Within SevenNet-l3i5+D3(BJ) (machine-learned potential), LaPbO$_2$Br (space group I4mm) is found to have a formation energy of -2.4 eV/atom.

Rh7Au (space group Fm-3m) was studied in r²SCAN, where its formation energy equals 0.1 eV/atom.

Within PET-OMat-S (machine-learned potential), InGa$_2$Al$_2$P$_5$ (space group I-4m2) is found to have a formation energy of -0.5 eV/atom.

Within PBEsol, ordered ZrTe$_{0.75}$Se$_{1.25}$ (space group Pm) is found to have a formation energy of -1.1 eV/atom.

CuAgSb$_2$O$_4$ (space group Pmn2$_1$) was studied in r²SCAN, where its formation energy equals -0.9 eV/atom.

Ta$_2$As$_2$P (space group Cm) was studied in r²SCAN, where its formation energy equals -0.5 eV/atom.

Within r2SCAN+rVV10, Zr5Ge (space group P-62m) is found to have a formation energy of -0.2 eV/atom.

Within MACE-MPA-0+D3(BJ) (machine-learned potential), NaSrSbCl$_6$ (space group P312) is found to have a formation energy of -1.8 eV/atom.

Within r²SCAN, Zr2CoAs2 (space group P63/mmc) is found to have a formation energy of -1.0 eV/atom.

Within PBEsol, W$_3$VMn$_8$ (space group P3m1) is found to have a formation energy of -0.1 eV/atom.

Within PBEsol, BeZn5S4Te2 (space group R3) is found to have a formation energy of -0.6 eV/atom.

LiO$_2$I (space group P4$_2$/ncm) was studied in PBEsol+D3, where its formation energy equals -1.2 eV/atom.

Within HSE06, CuSnSb (space group F-43m) is found to have a formation energy of 0.1 eV/atom.

Ta$_2$Co$_3$Ir (space group R-3m) was studied in LDA (remark: doubtful: it includes the strain energy of another functional's geometry), where its formation energy equals -0.3 eV/atom.

Within r²SCAN, AgNa$_2$AsS$_4$ (space group Pmn2$_1$) is found to have a formation energy of -0.6 eV/atom.

Fe$_4$Ni$_5$ (space group I4/mmm) was studied in MACE-MPA-0 (machine-learned potential), where its formation energy equals 0.0 eV/atom.

Ga$_3$Al$_2$P$_4$Sb (space group Cm) was studied in PBEsol, where its formation energy equals -0.4 eV/atom.

Within r2SCAN+rVV10, YTaGe (space group P4/nmm) is found to have a formation energy of -0.7 eV/atom.

Within r²SCAN, CoAuInSb (space group P2/m) is found to have a formation energy of 0.0 eV/atom.

Sr2Cr3O5 (space group Cmmm) was studied in PBEsol, where its formation energy equals -2.0 eV/atom.

Pt$_3$TeS$_3$Se$_2$ (space group P3m1) was studied in r2SCAN+D3(BJ), where its formation energy equals -0.4 eV/atom.

Sn2ZnO3 (space group P21/m) was studied in vdW-DF-C09 (remark: doubtful: it includes the strain energy of another functional's geometry), where its formation energy equals -1.3 eV/atom.

Within r²SCAN, ordered Si$_{1.5}$Ge$_{0.5}$C (space group Cm) (remark: doubtful: it includes the strain energy of another functional's geometry) is found to have a formation energy of 0.2 eV/atom.

Within r2SCAN+rVV10+SOC, MgIr2Sn2 (space group Pmmn) is found to have a formation energy of -0.3 eV/atom.